When Mg$_6$TiO$_8$ [Fm$\bar{3}$m] is calculated with PBEsol, the min. optical phonon freq. at Γ (imag. as negative) is 191.9 cm^-1, the direction-averaged optical dielectric constant is 3.518, the direction-averaged n(0) is 1.876 and the birefringence Δn (n$_e$ − n$_o$) is 0.000. When Si5Ge [P3m1] is calculated with r2SCAN, the min. optical phonon freq. at Γ (imag. as negative) is 91.29 cm^-1. We ran r2SCAN on Be$_2$AsP$_7$ [P1] and found that its min. optical phonon freq. at Γ (imag. as negative) is 139.7 cm^-1. When Nb$_2$WSi$_6$ [C222] (at the lattice parameters of V$_2$WSi$_6$) is calculated with PET-MAD-S 1.6 (machine-learned potential), the min. optical phonon freq. at Γ (imag. as negative) is 180.2 cm^-1. When SrSiO3 [Pm-3m] is calculated with PBEsol, the min. optical phonon freq. at Γ (imag. as negative) is 243.2 cm^-1, the direction-averaged optical dielectric constant is 3.979, the direction-averaged n(0) is 1.995 and the birefringence Δn (n$_e$ − n$_o$) is 0.000. Experiment gives SrSiO3 (monoclinic) a refractive index of 1.637 (at 589 nm, larger of two listed indices). When B2 IrAl (under uniaxial strain of -2.25% in the [001] direction, other dimensions fixed) is calculated with r2SCAN, the min. optical phonon freq. at Γ (imag. as negative) is 308.2 cm^-1. We ran MACE-MPA-0 (machine-learned potential) on In$_3$YSb$_2$S$_6$ [Cm] and found that its min. optical phonon freq. at Γ (imag. as negative) is 26.13 cm^-1. When Ba$_4$As$_2$HBr [R$\bar{3}$m] (+3% (0001) biaxial strain, out-of-plane dimension fixed) is calculated with PBEsol, the min. optical phonon freq. at Γ (imag. as negative) is 32.42 cm^-1. We ran HSE06 on NbIr3 [Pm-3m] (+3% uniaxial strain along [111], other dimensions held) and found that its min. optical phonon freq. at Γ (imag. as negative) is 112.5 cm^-1. When TaNb$_3$BiN$_3$ [Cm] is calculated with PBEsol, the min. optical phonon freq. at Γ (imag. as negative) is 59.90 cm^-1. When TeSe$_3$O [P1] (biaxial ε$_∥$ = +2%, (010) plane) is calculated with r2SCAN, the min. optical phonon freq. at Γ (imag. as negative) is 35.06 cm^-1. When LaAlSeS [Pm] (+0.8% biaxial strain in the (001) plane) is calculated with r2SCAN, the min. optical phonon freq. at Γ (imag. as negative) is 119.8 cm^-1. We ran PET-OMAD-S+D3(BJ) (machine-learned potential) on WMoS$_4$ [P$\bar{6}$m2] (uniaxial strain ε = -3% along [11$\bar{2}$0]) and found that its min. optical phonon freq. at Γ (imag. as negative) is 33.05 cm^-1. We ran rVV10 on Ti$_2$ZrS$_4$Se$_2$ [P3m1] (+1% (0001) biaxial strain, out-of-plane dimension fixed) and found that its min. optical phonon freq. at Γ (imag. as negative) is 19.98 cm^-1. We ran r2SCAN on CrCo2Al [Fm-3m] (+2% biaxial strain in the (001) plane) and found that its min. optical phonon freq. at Γ (imag. as negative) is 232.6 cm^-1. When Sr$_4$CdHgAs$_4$ [Cm] (biaxial ε$_∥$ = -0.5%, (001) plane) is calculated with PBEsol, the min. optical phonon freq. at Γ (imag. as negative) is 51.19 cm^-1. When Zn$_5$S$_3$Te$_2$ [C2] (uniaxial strain ε = -1.5% along [010]) is calculated with PBEsol, the min. optical phonon freq. at Γ (imag. as negative) is 72.53 cm^-1. When PdCu$_2$ [C2/m] (at a pressure of 4 GPa) is calculated with EAM (force field), the min. optical phonon freq. at Γ (imag. as negative) is 109.3 cm^-1. We ran HSE06 on CdWN2 [P63mc] and found that its min. optical phonon freq. at Γ (imag. as negative) is 32.90 cm^-1. We ran LDA on LaCoH$_6$ [R$\bar{3}$m] (-1.5% (0001) biaxial strain, out-of-plane dimension fixed) and found that its min. optical phonon freq. at Γ (imag. as negative) is 117.8 cm^-1, its direction-averaged optical dielectric constant is 8.964, its direction-averaged n(0) is 2.994 and its birefringence Δn (n$_e$ − n$_o$) is 0.028. We ran PET-OMat-S (machine-learned potential) on Ga$_2$AlAsSb$_2$ [I$\bar{4}$m2] (uniaxial strain ε = -2% along [110]) and found that its min. optical phonon freq. at Γ (imag. as negative) is 29.68 cm^-1. When ZrSn$_2$S$_4$Se$_2$ [Cm] (biaxial ε$_∥$ = +1.5%, (010) plane) is calculated with rVV10, the min. optical phonon freq. at Γ (imag. as negative) is 37.55 cm^-1. When Nb$_4$CuIn [I422] is calculated with SevenNet-0 (machine-learned potential), the min. optical phonon freq. at Γ (imag. as negative) is 63.25 cm^-1. We ran PET-MAD-S 1.6 (machine-learned potential) on Ru (uniaxial strain ε = -2% along [1$\bar{1}$00]) and found that its min. optical phonon freq. at Γ (imag. as negative) is 190.7 cm^-1. We ran HISS on CuSnBi [P6$_3$mc] and found that its min. optical phonon freq. at Γ (imag. as negative) is 29.69 cm^-1. When Ba$_2$Au$_3$Ga [Pmm2] is calculated with r2SCAN, the min. optical phonon freq. at Γ (imag. as negative) is 47.49 cm^-1. We ran PBEsol on Y3AgAl3Ge2 [P-62m] and found that its min. optical phonon freq. at Γ (imag. as negative) is 93.66 cm^-1, its phonon-limited in-plane resistivity ρ$_{ab}$ at 300 K is 48.31 micro-ohm cm, its c-axis electron-phonon resistivity at 300 K is 78.83 micro-ohm cm, its electron-phonon coupling parameter is 0.503 and its electronic MFP λ$_e$ (T = 300 K) is 4.343 nm. When ZrPdAuSn [F$\bar{4}$3m] (at the lattice parameters of ZrPdCuSn) is calculated with HSE12s, the min. optical phonon freq. at Γ (imag. as negative) is 108.0 cm^-1. We ran PBEsol on BaCu4P2 [R-3m] and found that its min. optical phonon freq. at Γ (imag. as negative) is 78.12 cm^-1. When Hf$_2$PtPd [P4/mmm] is calculated with PBEsol, the min. optical phonon freq. at Γ (imag. as negative) is -49.88 cm^-1. When Hf$_2$PdSi$_2$ [Immm] (at a pressure of 1.5 GPa) is calculated with r2SCAN, the min. optical phonon freq. at Γ (imag. as negative) is 120.3 cm^-1. We ran PBEsol on KCO$_3$ [R$\bar{3}$c] and found that its min. optical phonon freq. at Γ (imag. as negative) is 60.37 cm^-1.